| Compound | Symmetry | System | Functional | Result |
|---|---|---|---|---|
| Mo4Ni2C | Fd-3m | - | r2SCAN meta-GGA | phonon cutoff energy 83 meV |
| orthorhombic-I HfO2 | Pbca | - | r2SCAN meta-GGA | specific heat capacity at 300 K 0.272 J g⁻¹ K⁻¹ |
| tetragonal CdP2 | - | - | r2SCAN meta-GGA | maximum phonon frequency 468 cm^-1; highest zone-center longitudinal optical phonon frequency 468 cm^-1; arithmetic mean of the phonon frequencies 234 cm^-1; Debye temperature from the first moment of the phonon density of states 449 K; maximum phonon gap width Δω_max 76 cm^-1; phonon zero-point energy EZP 43.5 meV atom⁻¹ |
| MgMnGe2O6 | C2/c | - | r2SCAN+U | root-mean-square displacement of Mg along one axis at 298 K 0.074 Å; root-mean-square displacement of Mn along one axis at 298 K 0.081 Å; root-mean-square displacement of Ge along one axis at 298 K 0.064 Å; root-mean-square displacement of O along one axis at 298 K 0.080 Å |
| wurtz-kesterite Ag2CdSnS4 | - | - | r2SCAN+rVV10 and r2SCAN | maximum longitudinal piezoelectric stress coefficient 0.47 C/m²; longitudinal piezoelectric d constant maximised over direction 12.2 pC/N; largest shear piezoelectric strain coefficient 20.7 pC/N; magnitude of the hydrostatic piezoelectric coefficient dh 1.3 pC/N; maximum longitudinal g coefficient 131 mV m/N; maximum piezoelectric coupling k² for the thickness mode 2.8 % |
| Ba3PtS2 | Immm | - | r2SCAN+rVV10 and r2SCAN | Fröhlich coupling constant α for electrons 2.08; Eb (electron polaron) 53 meV; electron polaron effective mass 1.1 m_e; mean LO phonon frequency ωLO 25 meV |
| Ba2PtZrO6 | Fm-3m | positive charge carriers (holes) | HSE06 + SOC | max. power factor/τ (T = 300 K) 16 ×10¹⁰ W/(m K² s); max. power factor/τ (T = 600 K) 30 ×10¹⁰ W/(m K² s); max. power factor/τ (T = 900 K) 35 ×10¹⁰ W/(m K² s) |
| KP | P212121 | - | r2SCAN+rVV10 and r2SCAN | stiffness matrix element C44 8.6 GPa; stiffness matrix element C55 19.2 GPa; stiffness matrix element C66 6.1 GPa |
| Y3Sc2Cu3 | Immm | - | r2SCAN meta-GGA | superconducting gap Δ 0.17 meV; relative variation of the superconducting energy gap Δ 56 %; λL 71 nm; ξ 270 nm; electronic heat capacity coefficient renormalised by electron-phonon coupling 24 mJ/(K² mol of formula units); sum of the spin-up and spin-down DOS at the Fermi energy 0.85 per eV per atom |
| Mg3(AsO4)2 | P21/c | - | r2SCAN meta-GGA | Raman shift of the strongest line 878 cm^-1; % of total integrated Raman intensity in the dominant peak 27; differential Raman cross section per unit volume of the strongest line 66 ×10⁻⁹ per cm per sr; Raman scattering efficiency integrated over the whole spectrum 250 ×10⁻⁹ per cm per sr; average electronic dielectric constant 2.62 |
| BaGaAlO4 | C2 | positive charge carriers (holes) | r2SCAN + SOC | S (600 K, doping 1e+18 cm⁻³) 766 uV/K; S (600 K, doping 1e+19 cm⁻³) 568 uV/K; S (600 K, doping 1e+20 cm⁻³) 371 uV/K; S (600 K, doping 1e+21 cm⁻³) 180 uV/K |
| MgScRhO4 | Imma | conduction electrons | HSE06 + SOC | (S²σ/τ)_max at T = 300 K subject to abs(S) ≥ 100 μV/K 3.3 ×10¹⁰ W/(m K² s) |